Calculated properties

| Formula | Case | Method | Remark | Result |
|---|---|---|---|---|
| an SnS-type monolayer of SiGeTe2 (Si and Te above, Ge and Te below) | in a form with no polar shift, on the polar form's lattice | r2SCAN+rVV10 | not checked against measurements; the gap closes away from the polar form, so it's sensitive to the k-mesh; the gap closes, so it's sensitive to the k-mesh | relative energy E_rel with the polar configuration as reference 146.84 meV per 4-atom cell |
| gas-phase protolysis MoH2(EtCp)2 + N2H4 → MoH(NH2NH)(EtCp)2 + H2 | - | transition-state theory with Eckart tunneling on PBE0-D3(BJ)//ωB97X-D3(BJ) | the same calculation in ωB97M-V missed its lab check on rates | log10 of the high-pressure-limit rate constant (cm³ molecule⁻¹ s⁻¹) at 100 °C -48.5; log10 of the high-pressure-limit rate constant (cm³ molecule⁻¹ s⁻¹) at 200 °C -41.5; log10 of the high-pressure-limit rate constant (cm³ molecule⁻¹ s⁻¹) at 300 °C -36.8; log10 of the high-pressure-limit rate constant (cm³ molecule⁻¹ s⁻¹) at 400 °C -33.5 |
| the aqueous cleavage of the Si-N bond of Si(NHSiH3)(NH2)2-NH2 (a cluster model of silicon nitride) by acid hydrolysis with H3O⁺ | 3 further explicit waters, etchant at 1 mol/L, associative path | ωB97M-V/SMD//B3LYP-D4 | this method missed its lab check | Gibbs free energy change at 25 °C from the separated reactants to transition state 1 (Si-O bond-forming step) -8.1 kJ mol⁻¹; Gibbs free energy at 25 °C of adduct intermediate Int1 referenced to the infinitely separated reactants -20.1 kJ mol⁻¹; Gibbs free energy change from the separated reactants to the second intermediate, an adduct, at 25 °C -8.1 kJ mol⁻¹; ΔG(INT3, adduct) vs. separated reactants at 25 °C 3.4 kJ mol⁻¹; relative Gibbs energy of intermediate 4 (adduct, 25 °C, separated reactants taken as zero) -74.0 kJ mol⁻¹ |
| SiH3N(CH3)2 adsorbed on a PtSi(011) slab (axes b < a < c), Si-terminated and precovered with 17.7 Pt per nm² | A = 1.58 nm² | rev-vdW-DF2 | an adsorbed state may be short-lived; it may split as it lands | net adsorbate charge (Bader partitioning of the electron density) 0.25 e; Δφ on adsorption -0.96 eV; largest harmonic frequency of the adsorbed species 3031 cm⁻¹ |